First-principles data

PET-OMat-S (machine-learned potential) gives Cr1 Rh1 Ti2 (space group P4/mmm) a volume of 14 Å³ per atom.
PET-MAD-S 1.6 (machine-learned potential) predicts that Al1 Ga3 Zr3 (space group C2/m) has a volume of 19 Å³ per atom.
r²SCAN predicts that LiRaAgAs2 (space group F222) has a volume of 24 Å³ per atom.
GGA-PBEsol gives Ta3NbN5 (space group Cm) a volume of 11 Å³ per atom.